Simulation summary

When gaseous MoO2Cl2(thf) (name: dichlorodioxo(tetrahydrofuran)molybdenum) is calculated with ωB97M-V without VV10//ωB97X-D3(BJ) (remark: not checked against measurements), the mean electronic polarisability at zero frequency is 18.2 Å^3.

We ran ωB97M-V without VV10//ωB97X-D3(BJ) on gaseous NbCl5(OMe2) (name: pentachloro(dimethyl ether)niobium) (remark: not checked against measurements) and found that its mean electronic polarisability at zero frequency is 22.6 Å^3.

When gaseous P(NH2)(NHtBu)2 (name: aminobis(tert-butylamino)phosphine) is calculated with ωB97M-V without VV10//ωB97X-D3(BJ) (remark: not checked against measurements), the mean electronic polarisability at zero frequency is 22.7 Å^3.

When gaseous FeCpMe(CO)2 (name: dicarbonyl(cyclopentadienyl)(methyl)iron) is calculated with ωB97M-V without VV10//ωB97X-D3(BJ) (remark: not checked against measurements), the mean electronic polarisability at zero frequency is 17.7 Å^3.